DFT results

formula	space group	method	result
orthorhombic LaMnGaO₅	#55	r2SCAN+U	largest spin moment within a sphere 2.62 μB; best other order less best altermagnet -3.2 meV per magnetic atom
cubic YbPtSb	#216	DFT (r2SCAN)	largest spin moment within a sphere 0.51 μB
orthorhombic CaFe₂(PO₄)₂(OH)	#55	r2SCAN+U	largest spin moment within a sphere 3.99 μB; best other order less best altermagnet -4.0 meV per magnetic atom
cubic V₆PdGe	#200	DFT (r2SCAN)	largest spin moment within a sphere 0.85 μB
monoclinic MnIr₃	#12	DFT (r2SCAN)	largest spin moment within a sphere 3.60 μB
monoclinic CaLa₂MoO₆	#14	r2SCAN+U	largest spin moment within a sphere 1.10 μB; best other order less best altermagnet -1.5 meV per magnetic atom
monoclinic TlCuAsO₄	#15	r2SCAN+U	largest spin moment within a sphere 0.69 μB; best other order less best altermagnet 0.0 meV per magnetic atom
hexagonal ordered MnAs₀.₅P₀.₅	#187	DFT (r2SCAN)	largest spin moment within a sphere 3.35 μB; best other order less best altermagnet -108 meV per magnetic atom
tetragonal MnPt₉Ge₂	#123	DFT (r2SCAN)	largest spin moment within a sphere 4.20 μB
monoclinic Na₂MgNiF₆	#14	r2SCAN+U	largest spin moment within a sphere 1.76 μB; mean spin splitting in the top 1 eV of filled states 0.005 eV; mean spin splitting in the bottom 1 eV of empty states 0.001 eV; best other order less best altermagnet 0.0 meV per magnetic atom
MgMnF5	P21/c	r2SCAN+U	largest spin moment within a sphere 3.23 μB; mean spin splitting in the top 1 eV of filled states 0.013 eV; mean spin splitting in the bottom 1 eV of empty states 0.004 eV; best other order less best altermagnet -0.1 meV per magnetic atom
hexagonal Ti₆FeP₂	#189	DFT (r2SCAN)	largest spin moment within a sphere 0.58 μB